We ran PET-MAD-S 1.6 (machine-learned potential) on V2MoSe6 [P1] (P1 order) (remark: doubtful: it includes the strain energy of another functional's geometry) and found that its formation energy per atom is -0.71 eV/atom.

We ran EV93 on NaTbSe2 (sodium terbium selenide) [R-3m] (-3% (11-20) biaxial strain) and found that its magnetic moment per atom is 1.50 μB/atom.

When CoAg2SiTe4 [I-42m] is calculated with PBEsol+DMFT, the largest screened d-shell local moment in the paramagnetic phase is 1.899 Bohr magnetons and the largest equal-time local magnetic moment of any d shell is 2.008 Bohr magnetons.

When HfTiSnS6 (hafnium titanium tin sulfide) [Cm] is calculated with r2SCAN+D3(BJ), the formation energy per atom is -1.31 eV/atom.